formula & symmetry & case & theory & remark & result \\
\hline
HfSn3Se4S4 & Cm & 2 + 2 superlattice & r²SCAN+rVV10 & doubtful: it includes the strain energy of another functional's geometry & E_f -0.8 eV per atom \\
BiSbSe2Te & - & 2D sheet, two layers, parallel, Se over Te & r²SCAN+D3(BJ) & - & bilayer E_bind per unit area 0.322 J/m^2 \\
MoSe2 & - & 2D sheet, two layers, turned 180°, Se over Se & PBE+D3(BJ) & - & E_vac − E_VBM 5.3 eV \\
HfSe2 & - & sheet, two layers, parallel, Se over a deeper Se & GGA-PBE & - & E_vac − E_VBM 5.5 eV \\
ZrPdSi2 & Pmn2_1 & - & GGA-PBEsol & - & E_f -0.7 eV per atom \\
Be4IBr6Cl & Pm & 2 + 2 superlattice & r²SCAN+D3(BJ) & - & E_f -1.3 eV per atom \\
TaInS2 & P-6m2 & - & AM05 & - & E_f -1.0 eV per atom \\
TaSTe & - & sheet & PBE+D3(BJ) & - & D(E) averaged from about 0.2 eV below to about 0.2 eV above EF 0.776 states/eV per atom \\
Sn2S2SeTe & P3m1 & - & PBE+D3(BJ) & - & E_f -0.3 eV per atom \\
Co2Ni2SiGe3 & P1 & 2 + 2 superlattice & MACE-MPA-0 (machine-learned potential) & - & mean atomic volume 13 Å³ per atom \\
Mn2Al2SiGe & P4mm & 1 + 1 superlattice & rSCAN & - & D(E) averaged from about 0.4 eV below to about 0.4 eV above EF 0.365 states/eV per atom; spin polarization around the Fermi energy 3.71 %; largest single-site spin moment (m_max) 2.092 μB \\
W2ReMoSe8 & P-6m2 & 1 + 1 superlattice & PBE+D3(BJ) & - & magnetic moment per atom 0.0 μB per atom \\
ScNbSi2 & Pmn2_1 & - & optB88-vdW & - & E_f -0.7 eV per atom \\
Mg2Co2N & P4/mmm & - & rSCAN & not the ground state & magnetic moment per atom 0.6 μB per atom \\
VSSe & - & 2D sheet, two layers, turned 180°, Se over Se & LDA & - & calculated bandgap energy 0.0 eV \\
Al3Ga3P4As2 & Cm & 1 + 1 superlattice & GGA-PBEsol & - & E_f -0.4 eV per atom \\
Cs2SnGeI4Br2 & Pmmm & 1 + 1 superlattice & GGA-PBEsol & - & mean atomic volume 40 Å³ per atom \\
In2GaAlAs2P2 & Pmm2 & 3 + 3 superlattice & PBE+D3 & - & electron band mass 0.08 m0 \\
InGaSSe & - & 2D sheet & HSE06@PBE & doubtful & CBM depth below vacuum 3.7 eV \\
MoTe2 & - & 2D sheet, two layers, turned 180°, Te over Mo & r²SCAN+rVV10 & - & lattice constant a 3.544 Å; mean NN distance 2.723 Å; distance between the outermost atomic planes 10.72 Å; centre-to-centre interlayer spacing 7.127 Å \\
Ruddlesden–Popper Li2SrNb2O7 & I4/mmm & - & LDA & - & E_f -3.0 eV per atom \\
ZrSSe & - & 2D sheet, two layers, parallel, Se over Zr & r²SCAN & doubtful & E_vac − E_VBM 5.9 eV \\
GaZnSb & F-43m & - & MACE-MPA-0 (machine-learned potential) & - & E_f 0.1 eV per atom \\
Ge2SnSiO8 & P1 & 1 + 1 superlattice & GGA-PBE & - & electron band mass 0.52 m0 \\
half-Heusler TiNiGe & - & - & PET-OMat-S (machine-learned potential) & - & B0 145 GPa \\
TiSe2 & - & 2D sheet, two layers, parallel, Se over a deeper Se & r²SCAN & - & calculated bandgap energy 0.0 eV \\
LaYLuAlO6 & R3 & 1 + 1 superlattice & r²SCAN & - & mean atomic volume 13 Å³ per atom \\
Bi2ScAlO6 & R3m & 2 + 2 superlattice & GGA-PBEsol & - & electron band mass 0.41 m0 \\
Bi2ScFeO6 & R3 & 1 + 1 superlattice & GGA-PBE & - & largest single-site spin moment (m_max) 3.928 μB \\
PbSb2Te4 & - & 2D sheet, two layers, parallel, Te over a deeper Te & HSEsol & - & calculated bandgap energy 0.6 eV \\
SnGeSeS & Pm & 4 + 4 superlattice & revPBE & doubtful & electron band mass 0.24 m0 \\
NaLiTeSe & P3m1 & 2 + 2 superlattice & PET-OMAD-S (machine-learned potential) & - & mean atomic volume 25 Å³ per atom \\